When Ti₂S [Pnnm] is calculated with r²SCAN, the shear modulus is 92 GPa and the Young's modulus is 232 GPa.
When ordered Mg₀.₅Zn₀.₅S [P4̄m2] is calculated with r2SCAN+rVV10, the lattice thermal conductivity along a at 300 K by the Boltzmann equation in r2SCAN is 19.18 W/(m K), the lattice thermal conductivity along b at 300 K by the Boltzmann equation in r2SCAN is 19.18 W/(m K), the lattice thermal conductivity along c at 300 K by the Boltzmann equation in r2SCAN is 15.45 W/(m K), the free path beyond which half of the heat is carried at 300 K by the Boltzmann equation in r2SCAN is 104.5 nm, the mean lattice thermal conductivity with one isotope of each element at 300 K by the Boltzmann equation in r2SCAN is 18.85 W/(m K) and the share of the heat-carrying phonons' scattering that is by four-phonon collisions at 300 K by the Boltzmann equation in r2SCAN is 10.1 %.
We ran r²SCAN on ordered Mg₀.₅Zn₀.₅O [Pna2₁] and found that its shear modulus is 46 GPa and its Young's modulus is 124 GPa.
We ran Boltzmann equation in r2SCAN on Sc₆IrO₁₂ [R3̄] and found that its share of the lattice thermal conductivity that is tunnelling between modes at 300 K by the Boltzmann equation in r2SCAN is 11.63 % and its mean width of the phonons, as a share of their frequency, in r2SCAN at 300 K is 2.3 %.
We ran AMSET without the carriers' screening of phonons (r2SCAN's bands fitted to HSE06's, with spin-orbit coupling) on Ga₂TeSe₂ [I4₁md] and found that its mobility of holes at 600 K by AMSET is 11 cm²/(V s), its peak power factor with holes at 600 K by AMSET is 3.4 μW/(cm K²), its Seebeck coefficient with 10¹⁹ holes per cm³ at 600 K by AMSET is 350 μV/K, its peak figure of merit with holes at 600 K for an assumed lattice is 0.18, its mobility of holes at 600 K by AMSET along the second-best axis is 13 cm²/(V s) and its rate at which polar phonons scatter holes in the pure crystal at 600 K is 147.6 per ps.
We ran r²SCAN on LaPd₄Sb₂ [P4₂/mnm] and found that its density is 9.59 g/cm³, its energy above competing phases is 24 meV/atom, its cohesive energy is 4.41 eV/atom and its states at Fermi level is 0.51 per eV per atom.
We ran Boltzmann equation in the hybrid HSE06 on M-YTaO₄ and found that its share of the lattice thermal conductivity that is tunnelling between modes at 300 K by the Boltzmann equation in HSE06 is 7.00 %, its ratio of the lattice thermal conductivity in HSE06 at 300 K in the best direction to that in the worst is 1.54, its lattice thermal conductivity in HSE06 at 300 K in the worst direction is 4.19 W/(m K), its mean width of the phonons, as a share of their frequency, in HSE06 at 300 K is 2.2 % and its mean lattice thermal conductivity at 300 K by the Boltzmann equation in HSE06 is 5.56 W/(m K).
We ran r²SCAN on CsLiHgTe₂ [I4̄m2] and found that its electronic permittivity by r2SCAN is 6.64.